DFT results

We ran PBE+D3(BJ) on Cd3SeTe2 [P3m1] and found that its calculated band gap is 0.28 eV.
We ran GFN1-xTB (tight binding) on ZrS₂ [Pca2₁] (+0.75% [100] uniaxial strain) and found that its calculated band gap is 0.69 eV. As measured, unstrained ZrS2 (phase not stated) has a band gap of 1.7 eV (bulk).
We ran PBE0@PBE on ordered In₀.₅Al₀.₅P₀.₅As₀.₅ [Pmm2] (biaxially strained by -3% in the (001) plane) and found that its calculated band gap is 2.20 eV.
We ran DFT (r2SCAN) on Ge3Si [P-3m1] and found that its calculated band gap is 0.32 eV.
When HfN [F-43m] is calculated with DFT (r2SCAN), the calculated band gap is 0.00 eV. When HfN (Fm-3m) is measured, the band gap is 0 eV (a metal, no gap).
We ran GW (G0W0 from PBE) on ordered Mg₀.₅Zn₀.₅O [P4̄m2] (+2.4% biaxial (001) strain at constant perpendicular cell length) and found that its calculated band gap is 3.35 eV. Experiment gives Mg0.5Zn0.5O (alloy) a band gap of 4.5 eV (film).
We ran DFT (LDA) on PbSrZr₂O₆ [Amm2] and found that its calculated band gap is 3.56 eV.
When SnSi₂ [I4/mmm] is calculated with DFT (PBEsol), the calculated band gap is 0.00 eV.
When In₄AsN₃ [P4̄3m] (+1.5% [001] uniaxial strain) is calculated with hybrid DFT (HSE06), the calculated band gap is 0.00 eV.
When ordered Sc₀.₂₅Ga₀.₂₅Al₀.₅N [Pm] is calculated with hybrid DFT (HSE06), the calculated band gap is 4.54 eV.
When PbSnSSe [P6̄m2] (at 1 gigapascals) is calculated with DFT (LDA), the calculated band gap is 0.17 eV.
We ran DFT (PBEsol) on ordered Mg₀.₇₅Cd₀.₂₅ [Pm3̄m] (+0.8% [001] uniaxial strain) and found that its calculated band gap is 0.00 eV.
When Ni3In2S2 [R-3m] is calculated with HSEsol, the calculated band gap is 0.00 eV.
When beta-NiAl (biaxially strained by -1.6% in the (111) plane) is calculated with DFT (PBE), the calculated band gap is 0.00 eV. When unstrained NiAl (CsCl structure, Pm-3m) is measured, the band gap is 0 eV (metallic, no gap).
We ran DFT (PBEsol) on Cs₂PtCl₃I₃ [R3m] and found that its calculated band gap is 0.99 eV.
When CsLuC₂O₆ [C2/c] is calculated with DFT (r2SCAN), the calculated band gap is 5.01 eV.